Simulation summary

Task: estimate the DFT-r2SCAN result for polar orthorhombic (Pca21) Hf0.5Zr0.5O2 ((101) film at +1% biaxial strain, one quasi-random Hf16Zr16O64 cell, uniform polarization reversal with oxygen crossing the cation planes, through Pbcm) (remark: not checked against measurements).
Answer: energy barrier for polarization reversal 180.3 meV per formula unit and P_s along c (ΔP/2) 69.9 μC cm⁻²

Q: What does DFT (LDA) give for Pca2₁ Hf0.5Zr0.5O2 with 6.25% Mg on cation sites, compensated by vacancies on 3.12% of O sites (uniform cation-plane-crossing switching path through Pbcm (oxygen crosses), (001) film, ε_biax = 0%, one quasirandom Hf15Zr15Mg2O62 cell) (remark: not checked against measurements)?
A: The energy barrier for polarization reversal is 159.6 meV per formula unit, the ΔE(reversed − initial), same dopant site occupancy is 18.8 meV per formula unit and the P_s along c (ΔP/2) is 69.5 μC cm⁻².

Q: What does r2SCAN+rVV10 give for Pca2₁ HfO2 with 6.25% Er on cation sites, compensated by vacancies on 1.56% of O sites (uniform cation-plane-crossing switching path through Pbcm (oxygen crosses), (111) film, ε_biax = +2%, one quasirandom Hf30Er2O63 cell) (remark: not checked against measurements)?
A: The energy barrier for polarization reversal is 176.3 meV per formula unit, the ΔE(reversed − initial), same dopant site occupancy is -2.6 meV per formula unit, the P_s along c (ΔP/2) is 70.5 μC cm⁻² and the projection of the spontaneous electric polarisation onto the film normal is 40.1 μC cm⁻².

Q: What does r2SCAN+rVV10 give for polar orthorhombic (Pca21) HfO2 with Mg on 6.25% of the cation sites and W on 6.25% of the cation sites (stress-free, one quasi-random Hf28Mg2W2O64 cell, lowest unconstrained path found for polarization reversal in 32 formula units) (remark: not checked against measurements)?
A: The energy barrier for polarization reversal is 51.2 meV per formula unit.

Task: estimate the DFT-r2SCAN result for the polar Pca2₁ phase of Hf0.75Zr0.25O2 with 6.25 cat.% Si (stress-free, one Hf23Zr7Si2O64 SQS, homogeneous ferroelectric reversal, oxygen shifting across the cation planes via the Pbcm phase) (remark: not checked against measurements).
Answer: energy barrier for polarization reversal 196.1 meV per formula unit, ΔE(reversed − initial), same dopant site occupancy -0.8 meV per formula unit and P_s along c (ΔP/2) 83.9 μC cm⁻²

Q: What does HSE06 on r2SCAN+rVV10 geometries give for the polar Pca2₁ phase of Hf0.5Zr0.5O2 with 6.25 cat.% Sn ((111)-oriented film at -2% biaxial strain, single Hf15Zr15Sn2O64 special quasirandom structure, lowest unconstrained polarization-switching path found for 32 formula units) (remark: not checked against measurements)?
A: The energy barrier for polarization reversal is 28.9 meV per formula unit.

Task: estimate the DFT (LDA) result for Pca2₁ HfO2 with 6.25% In on cation sites, compensated by vacancies on 1.56% of O sites (uniform cation-plane-crossing switching path through Pbcm (oxygen crosses), (111) film, ε_biax = -2%, one quasirandom Hf30In2O63 cell) (remark: not checked against measurements).
Answer: energy barrier for polarization reversal 156.2 meV per formula unit, ΔE(reversed − initial), same dopant site occupancy 9.8 meV per formula unit and P_s along c (ΔP/2) 66.7 μC cm⁻²

Task: estimate the DFT-PBEsol result for wurtzite Al0.67Sc0.33N carrying Si on the cation sublattice at 2.08% site occupancy and C on the anion sublattice at 2.08% site occupancy (zero stress, one Al31Sc16SiCN47 SQS supercell, coherent switching path through the planar layered-hexagonal structure) (remark: not checked against measurements).
Answer: energy barrier for polarization reversal 61.8 meV per formula unit, ΔE(reversed − initial), same dopant site occupancy 1.2 meV per formula unit and P_s along c (ΔP/2) 107.7 μC cm⁻²

Task: estimate the DFT (LDA) result for the polar Pca2₁ phase of ZrO2 with 6.25 cat.% La and 6.25 cat.% Ta (uniform cation-plane-crossing switching path through Pbcm (oxygen crosses), (001) film, ε_biax = -2%, one quasirandom Zr28La2Ta2O64 cell) (remark: not checked against measurements).
Answer: energy barrier for polarization reversal 110.1 meV per formula unit, ΔE(reversed − initial), same dopant site occupancy -0.3 meV per formula unit and P_s along c (ΔP/2) 68.3 μC cm⁻²

Q: What does HSE06 on r2SCAN+rVV10 geometries give for Pca2₁ ZrO2 with 6.25% In on cation sites, compensated by vacancies on 1.56% of O sites (uniform cation-plane-crossing switching path through Pbcm (oxygen crosses), (001) film, ε_biax = +2%, one quasirandom Zr30In2O63 cell) (remark: not checked against measurements)?
A: The energy barrier for polarization reversal is 188.8 meV per formula unit.

Q: What does r2SCAN+rVV10 give for wurtzite Al0.75Sc0.25N with Zn on 8.33% of the cation sites and Ti on 8.33% of the cation sites (stress-free, one quasi-random Al28Sc12Ti4Zn4N48 cell, lowest unconstrained path found for polarization reversal in 48 formula units) (remark: not checked against measurements)?
A: The energy barrier for polarization reversal is 66.0 meV per formula unit.

Task: estimate the HSE06 on r2SCAN+rVV10 geometries result for wz-GaN:Zn,Sn with 4.17% Zn and 4.17% Sn as percentages of all cation sites (zero stress, one Ga44Zn2Sn2N48 SQS supercell, coherent switching path through the planar layered-hexagonal structure) (remark: not checked against measurements).
Answer: energy barrier for polarization reversal 462.8 meV per formula unit

Task: estimate the DFT-r2SCAN result for the polar Pca2₁ phase of ZrO2 with 6.25 cat.% Ge and 6.25 cat.% Sn (stress-free cell, one SQS of composition Zr28Ge2Sn2O64, uniform +P to -P reversal, polar ↔ spacer layers) (remark: not checked against measurements).
Answer: energy barrier for polarization reversal 6.0 meV per formula unit, ΔE(reversed − initial), same dopant site occupancy -5.6 meV per formula unit and P_s along c (ΔP/2) 33.3 μC cm⁻²

Task: estimate the DFT (LDA) result for the polar Pca2₁ phase of ZrO2 with 3.12 cat.% Ba and 3.12 cat.% W (stress-free, one Zr30BaWO64 SQS, homogeneous ferroelectric reversal, oxygen shifting across the cation planes via the Pbcm phase) (remark: not checked against measurements).
Answer: energy barrier for polarization reversal 118.7 meV per formula unit, ΔE(reversed − initial), same dopant site occupancy -0.6 meV per formula unit and P_s along c (ΔP/2) 66.0 μC cm⁻²

Q: What does DFT-r2SCAN give for wurtzite AlN with B on 8.33% of the cation sites and Gd on 8.33% of the cation sites (stress-free, one quasi-random Al40B4Gd4N48 cell, lowest unconstrained path found for polarization reversal in 48 formula units) (remark: not checked against measurements)?
A: The energy barrier for polarization reversal is 73.2 meV per formula unit.

Task: estimate the DFT-PBEsol result for polar orthorhombic (Pca21) Hf0.75Zr0.25O2 with Ga on 12.5% of the cation sites and compensating vacancies on 3.12% of the O sites (stress-free, one quasi-random Hf21Zr7Ga4O62 cell, lowest unconstrained path found for polarization reversal in 32 formula units) (remark: not checked against measurements).
Answer: energy barrier for polarization reversal 48.1 meV per formula unit

Q: What does r2SCAN+rVV10 give for wurtzite AlN with hafnium substituted on 6.25% of cation sites and a compensating cation-vacancy concentration of 2.08% of cation sites ((0001) film, +1% biaxial strain, Al44Hf3N48 SQS cell, homogeneous polarization switching via the h-BN-like structure) (remark: not checked against measurements)?
A: The energy barrier for polarization reversal is 286.0 meV per formula unit, the ΔE(reversed − initial), same dopant site occupancy is 2.1 meV per formula unit and the P_s along c (ΔP/2) is 123.4 μC cm⁻².

Task: estimate the r2SCAN+rVV10 result for Mn-doped wurtzite ZnO with Mn on 25% of cation sites (zero stress, single Zn36Mn12O48 SQS, lowest-energy unconstrained switching path found, 48 f.u. reversed) (remark: not checked against measurements; an electronic state is unsure; a structure has almost no gap, so the k-mesh may be too coarse).
Answer: energy barrier for polarization reversal 62.7 meV per formula unit

Task: estimate the DFT (LDA) result for polar orthorhombic (Pca21) ZrO2 with Y on 12.5% of the cation sites and compensating vacancies on 3.12% of the O sites ((001) film at +2% biaxial strain, one quasi-random Zr28Y4O62 cell, uniform polarization reversal with the polar and spacer layers swapping roles) (remark: not checked against measurements; a more distorted form of the stress-free polar phase is lower).
Answer: energy barrier for polarization reversal 20.5 meV per formula unit, ΔE(reversed − initial), same dopant site occupancy 19.3 meV per formula unit and P_s along c (ΔP/2) 40.4 μC cm⁻²

Q: What does DFT (LDA) give for Pca2₁ Hf0.25Zr0.75O2 with 12.5% Sc on cation sites, compensated by vacancies on 3.12% of O sites (0 GPa, one Zr21Hf7Sc4O62 quasirandom supercell, spatially uniform +P to −P switching, tetragonal pathway) (remark: not checked against measurements; probably an upper bound)?
A: The energy barrier for polarization reversal is 11.6 meV per formula unit.

Task: estimate the DFT (LDA) result for wurtzite ZnO with Na on 16.7% of the cation sites and B on 16.7% of the cation sites (stress-free, one quasi-random Zn32Na8B8O48 cell, lowest unconstrained path found for polarization reversal in 48 formula units) (remark: not checked against measurements).
Answer: energy barrier for polarization reversal 52.9 meV per formula unit

Task: estimate the DFT-r2SCAN result for polar orthorhombic (Pca21) ZrO2 with N on 1.56% of the anion sites and F on 1.56% of the anion sites (stress-free, Zr32O62NF cell, lowest unconstrained path found for polarization reversal in 32 formula units) (remark: not checked against measurements; its saddle is one of uniform reversal).
Answer: energy barrier for polarization reversal 41.1 meV per formula unit

Task: estimate the HSE06 on r2SCAN+rVV10 geometries result for the polar Pca2₁ phase of ZrO2 with 6.25 cat.% Mg and 6.25 cat.% Mo (stress-free, one Zr28Mg2Mo2O64 SQS, homogeneous ferroelectric reversal, oxygen shifting across the cation planes via the Pbcm phase) (remark: not checked against measurements).
Answer: energy barrier for polarization reversal 141.5 meV per formula unit

Task: estimate the r2SCAN+rVV10 result for Pca2₁ Hf0.5Zr0.5O2 with 3.12% Ba on cation sites, compensated by vacancies on 1.56% of O sites (uniform cation-plane-crossing switching path through Pbcm (oxygen crosses), (111) film, ε_biax = +3%, one quasirandom Zr16Hf15BaO63 cell) (remark: not checked against measurements).
Answer: energy barrier for polarization reversal 161.3 meV per formula unit, ΔE(reversed − initial), same dopant site occupancy 2.0 meV per formula unit, P_s along c (ΔP/2) 72.2 μC cm⁻² and projection of the spontaneous electric polarisation onto the film normal 40.6 μC cm⁻²

Q: What does HSE06 on r2SCAN+rVV10 geometries give for polar orthorhombic (Pca21) ZrO2 with Al on 3.12% of the cation sites and H on 1.56% of the anion sites (stress-free, one quasi-random Zr31AlO63H cell, uniform polarization reversal through the tetragonal structure) (remark: not checked against measurements)?
A: The energy barrier for polarization reversal is 34.3 meV per formula unit.

Q: What does HSE06 on r2SCAN+rVV10 geometries give for the polar Pca2₁ phase of Hf0.5Zr0.5O2 with 6.25 cat.% Y and 6.25 cat.% Ta ((001)-oriented film at -2% biaxial strain, single Hf14Zr14Y2Ta2O64 special quasirandom structure, lowest unconstrained polarization-switching path found for 32 formula units) (remark: not checked against measurements; the path passes a structure below both polar states)?
A: The energy barrier for polarization reversal is 35.8 meV per formula unit.

Task: estimate the r2SCAN+rVV10 result for wz-GaN:Mg,Mo with 12.5% Mg and 4.17% Mo as percentages of all cation sites (zero stress, single Ga40Mg6Mo2N48 SQS, lowest-energy unconstrained switching path found, 48 f.u. reversed) (remark: not checked against measurements).
Answer: energy barrier for polarization reversal 101.0 meV per formula unit

Q: What does DFT-r2SCAN give for wz-Al0.67Sc0.33N:Zn,Ti with 2.08% Zn and 2.08% Ti as percentages of all cation sites (zero stress, one Al30Sc16TiZnN48 SQS supercell, coherent switching path through the planar layered-hexagonal structure) (remark: not checked against measurements)?
A: The energy barrier for polarization reversal is 80.4 meV per formula unit, the ΔE(reversed − initial), same dopant site occupancy is 7.4 meV per formula unit and the P_s along c (ΔP/2) is 109.9 μC cm⁻².

Q: What does r2SCAN+rVV10 give for polar orthorhombic (Pca21) Hf0.5Zr0.5O2 with S on 1.56% of the anion sites (0 GPa, one Hf16Zr16O63S quasirandom supercell, spatially uniform +P to −P switching, tetragonal pathway) (remark: not checked against measurements)?
A: The energy barrier for polarization reversal is 73.1 meV per formula unit, the ΔE(reversed − initial), same dopant site occupancy is 1.8 meV per formula unit and the P_s along c (ΔP/2) is 55.9 μC cm⁻².

Task: estimate the DFT-r2SCAN result for polar orthorhombic (Pca21) Hf0.5Zr0.5O2 with Ca on 6.25% of the cation sites and Ta on 12.5% of the cation sites (stress-free, one quasi-random Hf13Zr13Ta4Ca2O64 cell, uniform polarization reversal with the polar and spacer layers swapping roles) (remark: not checked against measurements).
Answer: energy barrier for polarization reversal 47.7 meV per formula unit, ΔE(reversed − initial), same dopant site occupancy 4.8 meV per formula unit and P_s along c (ΔP/2) 51.0 μC cm⁻²

Q: What does HSE06 on r2SCAN+rVV10 geometries give for the polar Pca2₁ phase of Hf0.5Zr0.5O2 with 12.5 cat.% Ti ((111)-oriented film at 0% biaxial strain, single Hf14Zr14Ti4O64 special quasirandom structure, lowest unconstrained polarization-switching path found for 32 formula units) (remark: not checked against measurements; may be too low)?
A: The energy barrier for polarization reversal is 19.6 meV per formula unit.

Q: What does HSE06 on r2SCAN+rVV10 geometries give for Pca2₁ HfO2 with 12.5% Y on cation sites, compensated by vacancies on 3.12% of O sites (Hf28Y4O62 SQS (one configuration), (111) film strained biaxially by 0%, collective polarization reversal with role reversal of polar and spacer layers) (remark: not checked against measurements)?
A: The energy barrier for polarization reversal is 48.2 meV per formula unit.